{"compound": "Ti6GaSn2", "space_group": "P31m", "system": "neutral Sn-on-Ti antisite (11-fold site), 27-atom cell", "method": "SCAN+rVV10", "density of states within about 0.4 eV of the Fermi level [states/eV per atom]": 0.849}
{"compound": "orthorhombic scandium rhodium germanide Sc₆Rh₅Ge", "space_group": "Immm", "system": "(001) facet, d_slab = 13.7 Å", "method": "r2SCAN+rVV10", "work function [eV]": 3.88}
{"compound": "monoclinic calcium titanium tungsten oxide CaTi₂WO₈", "space_group": "C2/m", "system": "(010) facet, d_slab = 9.6 Å", "method": "HSEsol+SOC", "calculated band gap [eV]": 3.19}
{"compound": "tetragonal Mn-Co-Ga compound MnCoGa₂", "space_group": "P4/mmm", "system": "point defect V_Co⁰, 32 atoms per supercell, pure elements as reference", "method": "GGA-PBEsol", "formation energy [eV]": 0.50}
{"compound": "ScAl2N3", "space_group": "Cm", "method": "HSE06", "calculated widest gap near the Fermi level [eV]": 4.865, "calculated gap between filled and empty levels [eV]": 4.865}
{"compound": "tetragonal calcium germanide Ca₅Ge₃", "space_group": "I4/mcm", "system": "point defect V_Ca⁰ (5-fold site), simulation box of 32 atoms", "method": "r²SCAN", "remark": "doubtful: the average over energy may be far from the value at the Fermi level itself, and can even change the other way", "density of states within about 0.4 eV of the Fermi level [states/eV per atom]": 0.499}
{"compound": "orthorhombic hafnium tungsten silicide HfWSi", "space_group": "Pnma", "system": "point defect Ge_Si, substitution level 1/8", "method": "GAM", "remark": "doubtful: it includes the strain energy of another functional's geometry", "substitution energy [eV]": 1.32}
{"compound": "orthorhombic Rb₃S₂Se₂Ta", "space_group": "Fmm2", "system": "point defect As_S, 12.5% As substitution", "method": "DSH", "remark": "doubtful", "calculated widest gap near the Fermi level [eV]": 2.067}
{"compound": "gamma′-AlPt₃", "method": "LAK", "density of states within about 0.4 eV of the Fermi level [states/eV per atom]": 0.566}
{"compound": "PdBiAs", "space_group": "P213", "method": "PET-MAD-S 1.6 (machine-learned potential)", "volume [Å³/atom]": 22.0}
{"compound": "orthorhombic GeNb₂Ni₂Si", "space_group": "Pmc2₁", "system": "(010) facet, d_slab = 14.2 Å", "method": "r²SCAN", "mean distance to the nearest neighbour [Å]": 2.415, "distance between the film's outermost nuclei [Å]": 12.96, "shortest distance between two atoms [Å]": 2.270}
{"compound": "tetragonal La-Au-Ag compound LaAu₂Ag₂", "space_group": "I4/mmm", "system": "(100) facet, d_slab = 6.0 Å", "method": "r²SCAN", "surface energy [J/m2]": 1.08}
{"compound": "monoclinic magnesium niobium oxide Mg₂Nb₂O₇", "space_group": "C2/m", "method": "vdW-DF-C09", "hole mass (harmonic mean over directions) [m_e]": 1.566}
{"compound": "tetragonal Mg-Pt-Al compound MgPt₂Al", "space_group": "P4/mmm", "system": "(110) facet, d_slab = 8.2 Å", "method": "GGA-PBEsol", "work function [eV]": 4.53}
{"compound": "rhombohedral strontium lanthanum tin oxide SrLa₂SnO₆", "space_group": "R3", "system": "point defect Ce_La (site 2 of 2), substitution level 1/8", "method": "PET-OMat-S+D3(BJ) (machine-learned potential)", "substitution energy [eV]": 0.22}
{"compound": "CaInO2Cl", "space_group": "C2/m", "system": "(100) surface, 16.2 Å film", "method": "HISS", "ionization energy [eV]": 7.74}
{"compound": "orthorhombic tin zinc oxide Sn₂ZnO₃", "space_group": "Pmmn", "system": "nanosheet, layer count 2", "method": "HSE06+D3", "cleavage energy [J/m2]": 0.27}
{"compound": "Ge3S2I2", "space_group": "C2/m", "system": "sheet, 1 layer", "method": "rVV10", "remark": "doubtful", "hole mass (harmonic mean over directions) [m_e]": 0.173}
{"compound": "Mn2Rh9Cu", "space_group": "P4/mmm", "system": "neutral Rh vacancy (site 1 of 4), 48-atom cell, from the pure elements", "method": "r²SCAN", "formation energy [eV]": 1.67}
{"compound": "In2Al", "space_group": "C2/c", "method": "PET-MAD-S 1.6 (machine-learned potential)", "remark": "doubtful", "formation energy [eV/atom]": 0.07}
{"compound": "orthorhombic Al₂AsP", "space_group": "Pca2₁", "system": "(100) facet, d_slab = 3.4 Å", "method": "sX-LDA", "calculated smallest direct gap [eV]": 2.551}
{"compound": "monoclinic lanthanum yttrium indium telluride La₂YIn₃Te₆", "space_group": "C2/m", "system": "point defect Te_In⁰ (site 1 of 2), simulation box of 36 atoms", "method": "r²SCAN", "calculated widest gap near the Fermi level [eV]": 0.474, "calculated gap between filled and empty levels [eV]": 0.000}
{"compound": "monoclinic nickel germanide Ni₃Ge₂", "space_group": "P2/c", "system": "point defect As_Ge (6-fold site), substitution level 1/12", "method": "LDA", "remark": "doubtful: it includes the strain energy of another functional's geometry", "substitution energy [eV]": 0.30}
{"compound": "trigonal yttrium copper selenide YCuSe₂", "space_group": "P3m1", "system": "(112̄0) facet, d_slab = 8.1 Å", "method": "r²SCAN", "surface energy [J/m2]": 0.63}